With GGA-PBEsol, we obtain for Ag2SiS3 in P21/c (+1% uniaxial strain along [010]) a theoretical band gap of 1.3 eV. With MS-PBEl, we obtain for tetragonal Cu2BiMnSe4 (copper bismuth manganese selenide) in I-42m, #121 a density of states within about 0.2 eV of the Fermi level of 0.322 states/eV per atom, a spin polarisation near the Fermi level of 84.69 % and a largest spin moment on one atom of 4.043 μB. Calculations on VTe2 in P-3m1 with rVV10 yield a density of states within about 0.2 eV of the Fermi level of 0.879 states/eV per atom, a mean Fermi velocity of 1.855 10⁵ m/s, a spin polarisation near the Fermi level of 74.26 % and a largest spin moment on one atom of 1.356 μB. Calculations on monoclinic PtV2S6 (platinum vanadium sulfide) in C2/m, #12 (at 6 GPa) with r2SCAN+D3(BJ) yield a lattice constant a of 11.03 Å, a lattice constant b of 3.006 Å, a lattice constant c of 9.306 Å, a density of 5.720 g/cm³, a mean distance to the nearest neighbour of 2.324 Å and a shortest distance from V to its first shell of neighbours of 2.331 Å. With r2SCAN+rVV10, we obtain for monoclinic TiMnSe4 (titanium manganese selenide) in P2/m, #10 a density of states within about 0.2 eV of the Fermi level of 0.297 states/eV per atom, a spin polarisation near the Fermi level of 72.30 % and a largest spin moment on one atom of 3.356 μB. With PET-OMat-S (machine-learned potential), we obtain for orthorhombic CuCoSnSe4 (copper cobalt tin selenide) in Imma, #74 a lowest optical phonon at the zone centre (negative if imaginary) of 55.20 cm⁻¹. Calculations on Sc3AsS in P21/m with GGA-PBEsol yield a density of states within about 0.2 eV of the Fermi level of 0.649 states/eV per atom. With HSE, we obtain for Cd4SnSiO8 in P2/m a theoretical smallest direct gap of 2.320 eV. With MGGAC, we obtain for B8 BeTe a theoretical band gap of 0.0 eV. Experimentally, BeTe (zinc blende, F-43m) has a band gap of 2.8 eV (300 K, indirect, optical reflection). Calculations on rhombohedral UMo6S8 (uranium molybdenum sulfide) in R-3, #148 ((10-10) in-plane biaxial strain of +3%) with GGA-PBEsol (remark: doubtful: the result may have an error that comes from the set-up or the analysis) yield a largest spin moment on one atom of 2.078 μB. Calculations on tetragonal Zr-Mn-Pd compound Zr3MnPd4 in P4/mmm, #123 with MACE-MPA-0 (machine-learned potential) yield a lowest optical phonon at the zone centre (negative if imaginary) of 54.55 cm⁻¹. With HSE, we obtain for orthorhombic UAs2 (uranium arsenide) in Pnma, #62 ((100) in-plane biaxial strain of +2.4%) a net magnetic moment of 0.7 μB/atom. With PET-MAD-S 1.6 (machine-learned potential), we obtain for monoclinic Cd2Hg2S3Se in Pm, #6 a bulk modulus of 54 GPa. With HSE06+D3(BJ), we obtain for triclinic C14H16Cl2N2O6 in P-1, #2 ((100) in-plane biaxial strain of -2.4%) (remark: doubtful) a mean electron effective mass of 6.76 m_e. Calculations on triclinic C52H62Si2 in P-1, #2 (at 3 GPa) with HLE17 yield a theoretical smallest direct gap of 0.577 eV. Calculations on rhombohedral TcCuF6 (technetium copper fluoride) in R-3, #148 with r²SCAN yield a lattice constant a of 4.917 Å, a lattice constant c of 13.91 Å, a density of 4.712 g/cm³, a mean distance to the nearest neighbour of 1.930 Å, a shortest distance from F to its first shell of neighbours of 1.913 Å and a longest distance from F to its first shell of neighbours of 2.043 Å.